- Ti5Mo (0 0 1) (P-1), d_slab = 6.6 Å: r²SCAN vacuum work function 4.29 eV
- VRh5 (0 1 0) (Cmmm), d_slab = 22.5 Å: r²SCAN vacuum work function 4.69 eV
- ScAlN2 (P4mm), neutral aluminum vacancy (V(Al)) (site 1 of 3), 48-atom supercell, referenced to the pure elements: r2SCAN+D3(BJ)-ATM formation energy E_f 7.35 eV
- MgGa (Cmcm), In substituting for Mg, 1 in 12: GGA-PBEsol density of states within about 0.4 eV of the Fermi energy 0.296 states/eV per atom
- Ag2CdGeTe2S2 (C2): r²SCAN ΔH_f -0.30 eV atom⁻¹
- BiAs3Se6 (P21/m), (010) surface, 7.7 Å film: TASK conduction band minimum below the vacuum level 4.27 eV
- V2GaC (11-20) (P6_3/mmc), d_slab = 7.3 Å: GGA-PBEsol vacuum work function 3.82 eV
- CuGePSe (R3m), neutral Ge vacancy, 28-atom cell, from the pure elements: HSE (remark: doubtful: it includes the strain energy of another functional's geometry) formation energy E_f 3.14 eV
- Ti3FeRh2 (1 0 1) (P4/mmm), d_slab = 8.4 Å: r²SCAN calculated energy band gap 0.00 eV
- Mg6Pd5Sn (C2/m): OFR2 density of states within about 0.4 eV of the Fermi energy 0.354 states/eV per atom
- Mg2Zn3SSe4 (R3m), neutral Se vacancy (next to 4 Mg), 40-atom cell, from the pure elements: HSE (remark: doubtful: it includes the strain energy of another functional's geometry) formation energy E_f 4.08 eV
- Mg2Si (0 1 0) (Pnma), d_slab = 6.3 Å: DFT-LDA calculated energy band gap 0.00 eV [experiment: bulk Mg2Si (antifluorite, Fm-3m): band gap 0.77 eV (0 K)]
- LuTaO4 (0 0 1) (C2/m), d_slab = 13.4 Å: MS1 VBM depth below vacuum 7.53 eV
- TiTa2W4 (C2/m): r²SCAN shortest interatomic distance d_min 2.738 angstrom
- Al4Sb3P (Imma): r²SCAN ΔH_f -0.26 eV atom⁻¹
- ScHf4N4 (I4/m), neutral nitrogen vacancy (V(N)), 36-atom supercell, referenced to the pure elements: GGA-PBEsol formation energy E_f 4.00 eV
- KCaP (P4/nmm): r2SCANh calculated energy band gap 2.61 eV
- BaSrPdGa (R3m): r²SCAN a 4.471 angstrom, c lattice constant 25.33 angstrom, crystallographic density D_x 4.557 g/cm3, mean nearest-neighbour (NN) spacing 2.959 angstrom, shortest interatomic distance d_min 2.581 angstrom
- Zr6AuGa (Pm-3), neutral zirconium on the gold site (Zr(Au)), 32-atom supercell, referenced to the pure elements: PET-MAD-S 1.6 (machine-learned potential) formation energy E_f 1.90 eV
- La2SeF2Cl2 (R-3m), two-dimensional (2D) nanosheet, 1-layer: MS-PBEl conduction band minimum below the vacuum level 3.70 eV
- SrAu2Zn2 (I4/mmm), cadmium on the zinc site (Cd(Zn)), 25% Cd doping: r2SCAN+SOC density of states within about 0.4 eV of the Fermi energy 0.391 states/eV per atom
- Nb2Cu3Al (P63/mmc), (10-10) surface, 8.5 Å film: HSE density of states within about 0.2 eV of the Fermi energy 0.452 states/eV per atom, DOS spin polarization near E_F 3.32 %, maximum site-projected spin moment 0.501 Bohr magnetons
- In2GaN3 (R3), germanium on the gallium site (Ge(Ga)) (site 2 of 2), sublattice concentration 1/8: r²SCAN a 5.930 angstrom, c lattice constant 16.72 angstrom, average distance from the impurity site to the 4 nearest atoms 1.916 angstrom, atomic volume change ΔΩ/Ω_0 0.343 %
- CrCoP (0 1 0) (Pnma), d_slab = 5.2 Å: PET-OMat-S (machine-learned potential) γ_surf 2.30 J/m^2
- MnFe2Ni3 (C2/m): MACE-MPA-0 (machine-learned potential) lowest ω_opt(Γ) (< 0 if imaginary) 106.4 cm⁻¹
- KLi2As (R-3m): r²SCAN a 4.427 angstrom, c lattice constant 16.73 angstrom
- CdHg4S2Se3 (Cm): PET-MAD-S 1.6 (machine-learned potential) ΔH_f -0.35 eV atom⁻¹
- CaZnAsH (R-3m), (11-20) surface, 4.1 Å film: HSE VBM depth below vacuum 5.01 eV
- LiNbO3-type MgTiO3 (R3c), Ga substituting for Ti, 1 in 8: DD-r2SCANH calculated largest energy gap near the Fermi level 4.613 eV, calculated ε(lowest unoccupied) − ε(highest occupied) 0.000 eV, cell spin magnetic moment 1 Bohr magnetons, maximum site-projected spin moment 0.261 Bohr magnetons [experiment: undoped MgTiO3 (geikielite, R-3): band gap 3.7 eV]
- VTeSe4 (C2/m), two-dimensional (2D) nanosheet, 1-layer: r2SCAN+SOC net magnetic moment μ 0.18 μ_B/atom
- CsKPdH2 (I4mm), (110) surface, 12.0 Å film: HLE17 calculated energy band gap 2.00 eV
- MgPtPdAg (Pmmm), neutral palladium on the platinum site (Pd(Pt)), 32-atom supercell: r²SCAN average nearest-neighbor outward relaxation at the defect site 0.004 angstrom, largest atomic shift in the host crystal 0.019 angstrom